DFT results

compound, case, functional, remark, smallest-magnitude principal value of the ²⁹Si hyperfine tensor [MHz], ²⁹Si principal hyperfine coupling constant (intermediate in magnitude) [MHz], largest-magnitude principal component of A(²⁹Si) [MHz]
Si, "defect pair of Au at a substitutional site and a F interstitial defect, charge 0, spin 1, about Cs symmetry, nucleus: Si with 4 Si at 2.35 to 2.37 Å, 3.83 Å from the atom with the most spin, mean of 2 alike", HSE06 hybrid DFT, the ground state is unsure; the isotropic part lacks core polarization, -10.3, -10.5, -11.3